DFT results

Crystal	Space group	Theory	ρλ product along the least favorable axis [×10⁻¹⁶ Ω m²]
rhombohedral LaGdO$_{2}$	R$\bar{3}$m	r²SCAN	44.7
orthorhombic Tb$_{3}$ReB$_{7}$	Cmcm	r²SCAN	47.8
tetragonal Pd$_{5}$Cu$_{4}$Ga	P4/mmm	r²SCAN	19.1
tetragonal SrMg$_{4}$In$_{8}$	I4/mmm	r²SCAN	14.0
orthorhombic Sr$_{3}$Pt$_{4}$Sb$_{4}$	Immm	r²SCAN+rVV10	58.8
monoclinic ScZr$_{2}$As$_{3}$	C2/m	r²SCAN	39.6
orthorhombic TaNb$_{2}$Sn	Ama2	r²SCAN	12.5
orthorhombic Ti$_{3}$MoPt	Cmcm	r²SCAN	55.7